Computed values

Calculations on a two-dimensional (2D) nanosheet of In4SSeTe2 (space group Pm, no. 6) (2 monolayers) with revPBE+D3(BJ) yield a calculated band-gap energy of 1.08 eV.
With HSE06@PBE, we obtain for the (11-20) surface of MgCdS2 (space group R-3m) (7.6 Å film) a calculated band-gap energy of 1.85 eV.